Computed values

cubic zirconium mononitride, (110) surface, film 11.4 angstroms in thickness by PBEsol (remark: doubtful: it includes the strain energy of another functional's geometry) → surface energy per unit area 2.9 J/m^2
Pd3Sb4 (C2/m) by PBE (remark: doubtful: it includes the strain energy of another functional's geometry) → formation enthalpy -0.3 eV per atom
PbCdSSe (R3m), neutral Se vacancy, 28-atom cell, from the pure elements by LAK (remark: doubtful: it includes the strain energy of another functional's geometry) → defect formation energy 2.2 eV
NaCuSe (P4/nmm), (100) surface, 10.1 Å film by r2SCAN → calculated bandgap energy 0.5 eV
trigonal gallium indium antimonide Ga2InSb3 (P3m1), Zn_In, 1 out of 4 by WC → calculated HOMO-LUMO gap 0.000 eV
ferroelectric LiTaO3 (R3c), (11-20) surface, 10.3 Å film by PBEsol → valence band maximum below the vacuum level 6.8 eV
orthorhombic tungsten molybdenum silicide WMo2Si6 (C222), (001) surface, film 19.9 angstroms in thickness by optB88-vdW (remark: doubtful: it includes the strain energy of another functional's geometry) → surface energy per unit area 2.0 J/m^2
Ga4AlAs5 (Cm), (11-20) surface, 4.0 Å film by LDA (remark: doubtful: it includes the strain energy of another functional's geometry) → surface energy per unit area 0.7 J/m^2
ZrTaIr2Si2 (Pmn21) by PW91 → DOS near EF (about ±0.4 eV) 0.487 states/eV per atom
SnCuO2 (P4mm), sheet, 3 layers by PBE+U+D3 (remark: doubtful) → DOS near EF (about ±0.2 eV) 0.323 states/eV per atom
BiSb3Te6, Cl substituting for Te (site 2 of 6) in a sheet, 1 in 12 by r2SCAN → calculated largest energy gap near the Fermi level 0.733 eV, calculated HOMO-LUMO gap 0.000 eV
orthorhombic titanium hafnium niobium oxide TiHf2NbO8 (Pmmm) by revPBE → maximum site-projected spin moment 0.273 μB